First-principles data

Within r2SCANh, monoclinic TiMgO2 (Cm, no. 8) is found to have a ΔH_f of -2.8 eV per atom.
tetragonal Eu2IBrF2 (P4mm, no. 99) was studied in BEEF-vdW, where its ΔH_f equals -2.9 eV per atom.
Within r²SCAN, hexagonal AuLa2 (P-62m, no. 189) is found to have a ΔH_f of -0.5 eV per atom.
Within r2SCAN+U+rVV10, cubic CoRb2Cl6 (Fm-3m, no. 225) is found to have a ΔH_f of -1.3 eV per atom.
cubic Cr3CaO4 (Pm-3n, no. 223) was studied in GGA-PBE, where its ΔH_f equals -1.9 eV per atom.
Within r²SCAN, cubic LuK3F6 (Fm-3m, no. 225) is found to have a ΔH_f of -3.5 eV per atom.
Within r2SCAN+rVV10, trigonal HgSbO3 (P-31m, no. 162) is found to have a ΔH_f of -1.2 eV per atom.
Within r²SCAN, orthorhombic FeTaTiB2 (Cmmm, no. 65) is found to have a ΔH_f of -0.7 eV per atom.
Tl2GeTe5 (I4/mcm) was studied in r2SCAN+rVV10, where its ΔH_f equals -0.2 eV per atom.
Within r2SCAN+rVV10, monoclinic Pt2HgI6 (P21/c, no. 14) is found to have a ΔH_f of -0.2 eV per atom.
tetragonal Al4Ni2Co (P4/mmm, no. 123) was studied in r²SCAN, where its ΔH_f equals -0.5 eV per atom.
Mn3(TeO3)4 (P-1) was studied in r2SCAN+U, where its ΔH_f equals -1.4 eV per atom.